Computed values

GaAlN2 (gallium aluminum nitride) in #156, neutral N-site vacancy (next to 3 Al and 1 Ga), 32-atom cell, from the pure elements by PBE -> energy of formation 5.08 eV
BaCaTi2O6 (barium calcium titanium oxide) in #99, neutral Ti-site vacancy (5-fold site), 30-atom cell, from the pure elements by RPBE (remark: doubtful: it includes the strain energy of another functional's geometry) -> energy of formation 13.26 eV
MoN (molybdenum nitride) in #194, neutral Mo-site vacancy (site 1 of 2), under -0.8% of biaxial strain in the (0001) plane, 32-atom cell, Mo-rich by r²SCAN -> energy of formation 1.10 eV
Zr10Al6O (zirconium aluminum oxide) in #162, neutral Zr-site vacancy (site 2 of 3), 34-atom cell, from the pure elements by PET-MAD-S 1.6 (machine-learned potential) -> energy of formation 2.37 eV
2H-SiC in #186, neutral C-site vacancy, 48-atom cell, Si-rich by revTPSS (remark: doubtful: it includes the strain energy of another functional's geometry) -> energy of formation 4.34 eV
W4GeSi7 in #38, neutral Si-site vacancy (site 3 of 5), 24-atom cell, from the pure elements by LDA (remark: doubtful: it includes the strain energy of another functional's geometry) -> energy of formation 2.67 eV
Hf2Sn2S7Te in #8, neutral S-site vacancy (site 3 of 5), 24-atom cell, from the pure elements by PBEsol -> energy of formation 1.71 eV
SnGe4STe4 in #8, neutral Sn antisite on the Ge site (site 4 of 4), 30-atom cell, from the pure elements by LDA (remark: doubtful: it includes the strain energy of another functional's geometry) -> energy of formation -0.53 eV
AlB2-type ZrB2, neutral Zr-site vacancy, 24-atom cell, B-rich by r²SCAN -> energy of formation 2.66 eV
SnPt2S3Se3 in P3m1, neutral Sn interstitial, 36-atom cell, from the pure elements by LDA (remark: doubtful: it includes the strain energy of another functional's geometry) -> energy of formation 0.28 eV
CuIn2O4 (copper indium oxide) in #141, neutral Cu-site vacancy, 28-atom cell, from the pure elements by PBEsol -> energy of formation 2.99 eV
LiScS2 (lithium scandium sulfide) in #156, neutral Li-site vacancy (3-fold site), 36-atom cell, from the pure elements by SevenNet-l3i5+D3(BJ) (machine-learned potential) -> energy of formation 3.50 eV
rock-salt LaSb, neutral Sb-site vacancy, 32-atom cell, La-rich by PBE -> energy of formation 0.46 eV
RbKBa6 in P-6m2, neutral Rb-on-Ba antisite (site 1 of 2), 24-atom cell, from the pure elements by SevenNet-l3i5 (machine-learned potential) -> energy of formation 0.14 eV
TiSiC2 in P63mc, neutral C-on-Si antisite, 32-atom cell, from the pure elements by revPBE (remark: doubtful: it includes the strain energy of another functional's geometry) -> energy of formation 4.37 eV
rock-salt GaTe in #225, neutral Te-site vacancy, 32-atom cell, Ga-rich by PET-OMat-S (machine-learned potential) -> energy of formation 0.62 eV
GaAl2As3 (gallium aluminum arsenide) in #44, neutral As-site vacancy (next to 2 Al and 2 Ga), 30-atom cell, from the pure elements by PET-OMat-S (machine-learned potential) -> energy of formation 3.38 eV
cubic SrF2 in #225, neutral interstitial Li, 24-atom cell, F-rich by LDA (remark: doubtful: it includes the strain energy of another functional's geometry) -> energy of formation 2.18 eV
dhcp Al in P63/mmc, neutral Al interstitial, 48-atom cell, from the pure elements by PBEsol -> energy of formation 2.89 eV
HfTiSe2Te2 in #156, neutral Ti antisite on the Hf site, 24-atom cell, from the pure elements by LDA (remark: doubtful: it includes the strain energy of another functional's geometry) -> energy of formation 0.48 eV
La2O3 (lanthanum oxide) in #164, neutral O-site vacancy (6-fold site), under -1% of biaxial strain in the (0001) plane, 30-atom cell, La-rich by PBE (remark: doubtful: it includes the strain energy of another functional's geometry) -> energy of formation 0.86 eV
CoNi3Si4 (cobalt nickel silicide) in #6, neutral Co antisite on the Si site (site 1 of 4), 32-atom cell, from the pure elements by PET-OMat-S (machine-learned potential) -> energy of formation 2.14 eV
Ga2Al3P3As2 in Cm, neutral Ga vacancy (next to 2 As and 2 P), 30-atom cell, from the pure elements by PBE -> energy of formation 3.96 eV
GeBi2Te4 in #166, neutral Bi-site vacancy, 28-atom cell, from the pure elements by rev-vdW-DF2 -> energy of formation 2.18 eV
alpha-quartz GeO2 in #152, neutral Ge-site vacancy, 27-atom cell, Ge-rich by revPBE (remark: doubtful: it includes the strain energy of another functional's geometry) -> energy of formation 10.02 eV
W4S7Se in #156, neutral W-site vacancy (site 1 of 4), 48-atom cell, from the pure elements by PBE+D3(BJ) -> energy of formation 6.36 eV
alpha-quartz SiO2 in #152, neutral O-site vacancy, 27-atom cell, Si-rich by PBE+D4 -> energy of formation 1.11 eV
WC-type NbN, neutral Nb-site vacancy, 36-atom cell, N-rich by r²SCAN -> energy of formation 1.10 eV
FeTeSe in Pmn21, neutral Fe vacancy, 24-atom cell, from the pure elements by PBE -> energy of formation 1.32 eV
Mg3ZnO4 (magnesium zinc oxide) in #166, neutral native O interstitial, 32-atom cell, from the pure elements by MACE-MPA-0 (machine-learned potential) -> energy of formation 2.22 eV
TaRuSb (tantalum ruthenium antimonide) in #216, neutral Ru antisite on the Sb site, 24-atom cell, from the pure elements by PBE -> energy of formation 3.74 eV
MoWS4 (molybdenum tungsten sulfide), neutral S-site vacancy (next to 1 Mo and 2 W) in a sheet, 36-atom cell, from the pure elements by PBEsol -> energy of formation 3.03 eV